{"formula": "B2Nb2Ru5Ti", "sg": "No. 127", "xc": "DFT-r2SCAN", "calculated band gap [eV]": 0.00}
{"formula": "Cl18CsGdNb6", "sg": "No. 146", "xc": "r2SCAN+rVV10", "calculated band gap [eV]": 1.19}
{"formula": "RbHC4O4Cl6", "sg": "No. 15", "xc": "DFT-HSE06", "calculated band gap [eV]": 5.90}
{"formula": "CdGeSe4Sr", "sg": "No. 40", "xc": "DFT-HSE06", "calculated band gap [eV]": 2.34, "expt.": "band gap 1.9 eV (orthorhombic)"}
{"formula": "As6NiP2Ru3", "sg": "No. 10", "xc": "DFT-HSE06", "calculated band gap [eV]": 0.00}
{"formula": "C4H6ClN3O5", "sg": "No. 29", "xc": "DFT-HSE06", "calculated band gap [eV]": 4.74}
{"formula": "MgGeAs2", "sg": "I-42d", "xc": "GW (G0W0@r2SCAN)", "calculated band gap [eV]": 1.70}
{"formula": "Al2BaMg2N4", "sg": "No. 8", "xc": "DFT-HSE06", "calculated band gap [eV]": 3.34}
{"formula": "Fr2Li2P2S6", "sg": "No. 12", "xc": "DFT-HSE06", "calculated band gap [eV]": 3.69}
{"formula": "CErF2Tb", "sg": "No. 156", "xc": "DFT-HSE06", "remark": "4f levels left out", "calculated band gap [eV]": 1.91}
{"formula": "C7H10NO6P", "sg": "No. 2", "xc": "DFT-HSE06", "calculated band gap [eV]": 4.68}
{"formula": "Hf3Lu4O12", "sg": "No. 2", "xc": "GW (G0W0@r2SCAN)", "calculated band gap [eV]": 6.75}
{"formula": "Ba3O9Pd2Y", "sg": "No. 164", "xc": "DFT-r2SCAN", "calculated band gap [eV]": 0.00}
{"formula": "C32H22As2N4O2", "sg": "No. 2", "xc": "DFT-HSE06", "calculated band gap [eV]": 3.92}
{"formula": "BeRbScTe3", "sg": "No. 63", "xc": "DFT-HSE06", "calculated band gap [eV]": 1.62}
{"formula": "Ge2Na3Se6U", "sg": "No. 12", "xc": "DFT-HSE06", "calculated band gap [eV]": 1.48}